Calculated properties

ordered Sn0.5Ge0.5 in R-3m, +2% biaxial strain parallel to (0001); GFN1-xTB (tight binding); strain energy 5.745 meV per atom; mean in-plane stress (negative in compression) 1.446 GPa
dichromium pentafluoride in C2/c, -0.75% [010] uniaxial strain; PET-OMat-S (machine-learned potential); strain energy 0.322 meV per atom; stress along the uniaxial loading direction (positive for tension) -0.993 GPa
ordered Si0.5Ge0.5 in P2_1/m, +2.4% biaxial strain parallel to (001); GFN1-xTB (tight binding); strain energy 11.96 meV per atom; mean in-plane stress (negative in compression) 3.334 GPa
ordered AlTe0.25Se0.5S0.25 in P3m1, +1.5% biaxial strain parallel to (0001), zero out-of-plane strain; PBE+D2; strain energy 4.153 meV per atom; mean in-plane stress (negative in compression) 1.707 GPa